DFT results

triclinic C16H48Ge4Tl2P2 [No. 2] by HSE06+D3 => calculated bandgap 4.3 eV
tetragonal Mn2IrRu2PtAl2 [No. 115] by HSE06 => calculated bandgap 0.0 eV
TiVB2 [Pmc21], at 10 GPa by r2SCAN => V/N 9 Å^3/atom
tetragonal yttrium antimonide [No. 123] by PBEsol (remark: doubtful) => mean nearest-neighbour (NN) spacing 3.244 angstrom